Simulation summary

Calculations on rhombohedral TaAmRa2O6 (R-3) with r2SCAN yield a site-projected magnetic moment of Am of 5.37 μ_B.

With r2SCAN+rVV10 shifted to the HSE06 gap, we obtain for AgBrF3 (P1) a refractive index at 589 nm of 2.37.

Calculations on holes in GaS (P-6m2) with r2SCAN + SOC yield a highest power factor normalised by the relaxation time at 900 K of 30 ×10¹⁰ W/(m K² s).

Calculations on a K vacancy in orthorhombic CuBi2KS4 (Cmc2_1) with DD-RSH-CAM (remark: further charges may be stable) yield a trap level Et − Ev (0/1-) of 0.84 eV and a trap depth Ec − Et (0/1-) of 0.79 eV.

Calculations on monoclinic GaAu2Cu6 (C2/m) with r2SCAN yield an electric field gradient Vzz at Au of -15.0 ×10²¹ V/m², an EFG asymmetry parameter η at the Au site of 0.48, a size of the Au NMR quadrupolar coupling CQ of 198 MHz and a highest Au NQR frequency of 103 MHz.

Calculations on a W interstitial defect in rhombohedral TiZrPb2O6 (R3m) (at the allowed chemical potentials that minimize its formation energy) with r2SCAN with HSE06 band edges (remark: further charges may be stable) yield an E_f(q = 0, EF = E_VBM) of 7.91 eV, an E_f(q = -1, EF = E_VBM) of 11.10 eV and an E_f(q = -2, EF = E_VBM) of 14.54 eV.

With HSE06 + SOC, we obtain for electrons in Ba4OCl6 (P63mc) a peak thermoelectric power factor per relaxation time at room temperature for a thermopower magnitude of 100 μV/K or more of 3.1 ×10¹⁰ W/(m K² s) and a peak thermoelectric power factor per relaxation time at 600 K for a thermopower magnitude of 100 μV/K or more of 12 ×10¹⁰ W/(m K² s).

Calculations on YCu4Co3O12 (Im-3) with r2SCAN yield an antiferromagnetic ordering temperature of 502 K, a Weiss constant θ of -214 K, a magnon bandwidth W of 345 meV and a maximum spin-wave velocity of 28 km/s.

Calculations on triclinic K2OsO6H6 (P-1) with r2SCAN yield a calculated E_gap of 0.91 eV.

With r2SCAN, we obtain for hexagonal AuCuSr (P-6m2) an electric field gradient Vzz at Au of 24.7 ×10²¹ V/m², an EFG asymmetry parameter η at the Au site of 0.00, a size of the Au NMR quadrupolar coupling CQ of 326 MHz and a highest Au NQR frequency of 163 MHz.

With r2SCAN, we obtain for monoclinic Au2RuLa8 (C2/m) an electric field gradient Vzz at Au of 16.3 ×10²¹ V/m² and an EFG asymmetry parameter η at the Au site of 0.15.

With r2SCAN, we obtain for hexagonal ZnTi4C2S (P-6m2) a second-order elastic constant C44 of 76.2 GPa.